Computed values

Calculations on a surface Al atom (bonded to 5 O, and to S of the adsorbate; 2.0 Å below the adsorbate-free surface's top heavy atom) beside intact adsorbed MeSH on amorphous Al2O3 with 7.2 OH per nm² (coverage 0.90 per nm²) with r²SCAN ΔSCF on r²SCAN+rVV10 geometries (remark: its lab check passed, but had no case like this; one small patch, and a learned potential made the glass; the surface is metastable, as it has a lower form) yield a XPS chemical shift of Al 2p3/2 from the substrate component of 0.62 eV, an initial-state contribution to the Al 2p3/2 core-level shift relative to the substrate peak of 0.62 eV and a final-state relaxation term in BE(Al 2p3/2) − BE(substrate Al 2p3/2) of 0.00 eV.
With ωB97M(2)//PBE0-D3(BJ), we obtain for the gas-phase reaction Ru2O2F8 → 2 RuOF4 (remark: not checked against measurements) a ΔH_diss at 298 K of 24.3 kJ mol⁻¹.
With ωB97M-V//ωB97X-D3(BJ), we obtain for the removal of one chlorine atom from an isolated ZrHCl₂ molecule to leave ZrHCl (remark: not checked against measurements) a BDE(0 K) of 5.34 eV.
With PBEsol, we obtain for the band of the antisymmetric C-H stretch of CH3 bonded to N (one mode per cell) at the reacting site after the step Si-H* + Hf(NEtMe)4 → Si-NEtMe* + HfH(NEtMe)3 on H-terminated Si(100)-(2×1) (one H per dimer atom) (supercell cross-section 1.2 nm²) (remark: the product may have lower forms) a harmonic frequency of 3010 1/cm.